Simulation summary

[LAK ΔSCF on r²SCAN geometries] InGaZnO₄ (amorphous, low density, 5.24 g/cm³), Zn atom (with a share of the trapped electrons; neighbours O at 2.00, 2.07 and 2.14 Å; nearest metal Ga at 2.55 Å; 1.75 Å from the defect) at an O vacancy (charge 0; the missing O was bonded to 1 Ga and 2 Zn; nearest metals Ga at 1.6 Å, Zn at 1.7 Å, Zn at 2.1 Å, Zn at 2.9 Å and Ga at 3.0 Å) (remark: not checked against measurements; a learned potential made the glass; includes a lasting rearrangement of the glass): ΔBE(Zn 2p) relative to the Zn mean in the defect-free film = -0.03 eV